DFT results

trigonal VTi2SiC4 (space group #156); PBEsol; formation energy: -0.02 eV per atom
rhombohedral CaPd4In2Sn (space group #166); PBEsol; formation energy: -0.60 eV per atom
tetragonal CuAsSe4 (space group #109); MS-B86bl (remark: doubtful: it includes the strain energy of another functional's geometry); formation energy: 0.28 eV per atom
monoclinic Ag5Te2Se (space group #15); r²SCAN; formation energy: -0.04 eV per atom
tetragonal RhPdP (space group #129); LDA; formation energy: -0.65 eV per atom
orthorhombic Ta2NiSi3 (space group #69); vdW-DF2; formation energy: 0.11 eV per atom
orthorhombic FeRuO4 (space group #44); r²SCAN (remark: doubtful: the cell isn't fully relaxed); formation energy: -1.30 eV per atom
Ru3AgCo3 (space group R3m); PBEsol; formation energy: 0.29 eV per atom
cubic Ni5O8 (space group #216); r²SCAN+rVV10 (remark: doubtful); formation energy: -1.02 eV per atom
Na2PbI4 (space group Imma), Imma order with 62% unlike pairs; r²SCAN; formation energy: -1.26 eV per atom
tetragonal YSc2AlC (space group #123); WC (remark: doubtful: it includes the strain energy of another functional's geometry); formation energy: -0.56 eV per atom
tetragonal CoPt4Ni2Cu (space group #99); HSE06 (remark: doubtful); formation energy: -0.36 eV per atom